crystal	symmetry	case	method	remark	magnetic moment per atom [Bohr magnetons per atom]	experiment
VNbS4 (vanadium niobium sulfide)	Pm	-	LDA	-	0.00	-
RhCo	R-3m	(11-20) surface, 7.8 Å film	PBEsol	-	1.11	-
Ru2PtCoAl2 intermetallic	P4mm	(110) slab, 6.2 Å film	r2SCAN	-	0.60	-
C40 VSi2	P6422	(0001) surface, 10.6 Å film	r2SCAN	-	0.26	-
CdCl2-type CoCl2	R-3m	2D sheet, 2 layers	rVV10	-	1.00	-
Al	-	(0001) surface slab, about 12 Å thick, with Co for the outermost Al	PBEsol	-	0.45	-
MnAu4 intermetallic	I4/m	(110) slab, 9.1 Å film	PBEsol	-	0.86	-
FeCo4 intermetallic	I4/mmm	(110) slab, 5.2 Å film	revPBE	-	1.95	-
MnP (manganese phosphide)	-	(100) surface slab, about 8 Å thick, with As for the outermost P	PBE	-	1.04	-
FeBC	P6_3mc	-	LDA	-	0.78	-
TiVO4 (titanium vanadium oxide)	I-4m2	(100) slab, 5.7 Å film	PBE	-	0.13	-
VWO5	Pm	-	PBEsol	-	0.11	-
MnSe	Fm-3m	-	RPBE	not the ground state	2.22	-
FePd3 intermetallic	Pmmm	-	PBE	-	1.01	FePd3 (Cu3Au type, Pm-3m): saturation moment per atom 1.1 μB (polycrystal, atomically ordered, extrapolated to 0 K, magnetisation)
VTaO4 (vanadium tantalum oxide)	I4_1md	-	PBE	-	0.33	-
CdI2-type FeBr2	-	2D sheet, 1 layer	rVV10	-	1.33	-